{"compound": "Mg5Ag4Sn", "space_group": "P4/mmm", "method": "r²SCAN", "ε″ (interband, 0.5 eV)": 92, "ε″ (interband, 0.75 eV)": 75, "ε″ (interband, 1 eV)": 45, "ε″ (interband, 1.25 eV)": 21, "ε″ (interband, 1.5 eV)": 20, "ε″ (interband, 2 eV)": 14}
{"compound": "tetragonal ZnCuPt4", "space_group": "P4/mmm", "method": "r²SCAN", "Pt 5d electron count per atom (filled states)": 9.1, "mean energy of the filled platinum 5d states measured from the Fermi level [eV]": -3.11, "Cu 3d electron count per atom (filled states)": 9.7, "mean energy of the filled copper 3d states measured from the Fermi level [eV]": -2.36, "Zn 3d electron count per atom (filled states)": 10, "mean energy of the filled zinc 3d states measured from the Fermi level [eV]": -7.24}
{"compound": "tetragonal AuSrF4", "space_group": "I4/mcm", "method": "r2SCAN shifted to the HSE06 gap", "absorption threshold for vertical transitions at α = 1 μm⁻¹ [eV]": 3.11, "computed absorption edge offset above Eg [eV]": 0.05, "absorption threshold for vertical transitions at α = 10 μm⁻¹ [eV]": 3.11, "direct contribution to the absorption coefficient at 589 nm [per μm]": 0.00, "photovoltaic efficiency limit of a 0.5 μm film from direct optical transitions [%]": 0.8}
{"compound": "monoclinic Pt4Pd3W2", "space_group": "C2/m", "method": "r²SCAN", "W-5d N(EF) per eV per W atom": 0.68, "Pd-4d N(EF) per eV per Pd atom": 0.24, "Pt-5d N(EF) per eV per Pt atom": 0.27}
{"compound": "monoclinic CuTi8Sb2", "space_group": "C2/m", "method": "r²SCAN", "max. atomic-sphere spin moment ms [μB]": 0.70}
{"compound": "hexagonal ordered Ta1.5Nb0.5S3", "space_group": "P6_322", "method": "r²SCAN", "C11 [GPa]": 223, "C12 [GPa]": 58.8, "C13 [GPa]": 58.0, "C33 [GPa]": 188, "C44 [GPa]": 75.3}
{"compound": "fergusonite NbSmO4", "method": "r²SCAN", "mean net atomic charge of Sm from Bader analysis [e]": 2.28, "mean net atomic charge of Nb from Bader analysis [e]": 2.79, "mean net atomic charge of O from Bader analysis [e]": -1.27}
{"compound": "tetragonal BiAlPd2", "space_group": "P4/mmm", "method": "r²SCAN", "ε″ (interband, 0.5 eV)": 52, "ε″ (interband, 0.75 eV)": 32, "ε″ (interband, 1 eV)": 22, "ε″ (interband, 1.25 eV)": 17, "ε″ (interband, 1.5 eV)": 22, "ε″ (interband, 2 eV)": 24}
{"compound": "orthorhombic Mo2Nb2Zr", "space_group": "Cmcm", "method": "r²SCAN", "lightness (L*)": 81, "CIELAB a*": 1, "b*": 4, "metric chroma C*ab": 4}
{"compound": "triclinic V4MnMgO12", "space_group": "P1", "method": "r2SCAN+U", "μ0M [T]": 0.30}
{"compound": "orthorhombic Bi2CaO5", "space_group": "Cmcm", "method": "r²SCAN", "mean Bader atomic volume of calcium [Å³]": 12.7, "mean Bader atomic volume of bismuth [Å³]": 16.5, "mean Bader atomic volume of oxygen [Å³]": 17.4}
{"compound": "tetragonal Co2YbSi2", "space_group": "I4/mmm", "method": "r²SCAN", "bulk elastic modulus [GPa]": 141}
{"compound": "orthorhombic Pt2LuSi", "space_group": "Pnma", "method": "r²SCAN", "C44 [GPa]": 54.7, "C55 [GPa]": 76.7, "C66 [GPa]": 52.1}
{"compound": "rhombohedral GaPt2Sc4", "space_group": "R-3m", "method": "r²SCAN", "ħω_p [eV]": 2.65, "Fermi velocity vF (rms) [×10⁵ m/s]": 2.93, "figure of merit ρ0λ [×10⁻¹⁶ Ω m²]": 21.9, "ħω_p,min [eV]": 2.40, "max. plasma freq. [eV]": 2.77, "resistivity scaling figure of merit ρλ for the best axis [×10⁻¹⁶ Ω m²]": 20.7}
{"compound": "triclinic C14H20AuNS", "space_group": "P-1", "method": "r2SCAN+rVV10", "C 2p electron count per atom (filled states)": 2.9, "mean energy of the filled carbon 2p states measured from the valence band edge [eV]": -5.15, "S 3p electron count per atom (filled states)": 4.4, "mean energy of the filled sulfur 3p states measured from the valence band edge [eV]": -2.39}
{"compound": "monoclinic Mo5W", "space_group": "C2/m", "method": "r²SCAN", "lightness (L*)": 81, "CIELAB a*": 1, "b*": -1, "metric chroma C*ab": 2}
{"compound": "rhombohedral Zn2RhSr", "space_group": "R-3m", "method": "r²SCAN", "bare intraband plasma frequency ħω_p [eV]": 4.12, "smallest principal value of unscreened ħω_p [eV]": 2.07, "lowest volume plasmon energy Ep [eV]": 11.50, "negative of the ratio of the real to the imaginary part of the permittivity at 633 nm": 0.42, "total solar absorptance of an opaque surface [%]": 39, "visible light transmittance of a 10 nm film [%]": 31}
{"compound": "monoclinic NpMnCl5", "space_group": "C2/c", "method": "r2SCAN+U", "E above hull [meV per atom]": 112, "density [g cm⁻³]": 3.33}
{"compound": "Sc3CuZn2", "space_group": "P4/mmm", "method": "r²SCAN", "ε″ (interband, 0.5 eV)": 41, "ε″ (interband, 0.75 eV)": 13, "ε″ (interband, 1 eV)": 7.2, "ε″ (interband, 1.25 eV)": 12, "ε″ (interband, 1.5 eV)": 14, "ε″ (interband, 2 eV)": 13}
{"compound": "Pd3PtS4", "space_group": "P42/m", "method": "r²SCAN", "bulk elastic modulus [GPa]": 133}
{"compound": "orthorhombic ordered KNa0.5Li0.5Te", "space_group": "Ibam", "method": "r2SCAN+SOC", "r²SCAN bandgap including SOC [eV]": 2.68}
{"compound": "monoclinic Ga9Pd3Yb2", "space_group": "C2/c", "method": "r²SCAN", "Yb-5d N(EF) per eV per Yb atom": 0.20, "Yb-4f N(EF) per eV per Yb atom": 0.51, "Pd-4d N(EF) per eV per Pd atom": 0.073, "Ga-4s N(EF) per eV per Ga atom": 0.019, "Ga-4p N(EF) per eV per Ga atom": 0.094}
{"compound": "monoclinic IrY2Si", "space_group": "P2_1/m", "method": "r²SCAN", "remark": "metallic, and in good metals electrons carry most of the heat", "K/G": 3.23, "compressional wave velocity [km/s]": 4.28, "shear sound velocity [km/s]": 2.00, "Debye velocity [km/s]": 2.26, "Debye temperature TD [K]": 239, "κL,min [W/m-K]": 0.58}
{"compound": "monoclinic SnAu8Pd2", "space_group": "C2/m", "method": "r²SCAN", "N(EF) with SOC [per eV per atom]": 0.36}